At the HSE level, platinum at an interstitial site in Si (elemental silicon) (charge +1, spin 1/2, about C2h symmetry, nucleus: Si with 4 Si at 2.32 to 2.60 Å and 1 Pt at 2.41 Å, 2.6 Å from the atom with the most spin, mean of 4 alike) (remark: probably depends on the cell's size; the isotropic part lacks core polarization) shows an isotropic hyperfine constant a(²⁹Si) of 4.82 MHz and a ²⁹Si anisotropic HFCC A_aniso (A∥ = A_iso + 2A_aniso) of -3.48 MHz.